spin-polarized r²SCAN+rVV10 on geometries relaxed without spin gives a shorted capacitor of polar (Pca21) HfO2 (001) between Pd(111) electrodes (8 cation planes thick, fcc Pd strained to fit the film, abrupt single-domain model, polarization counted from cubic fluorite) (remark: the same calculation in HSE06 missed its lab check; the electrode is strained by up to 5.3%; an electrode reconstructed) a Schottky barrier for holes ΦBp (P toward the contact) of 1.54 eV.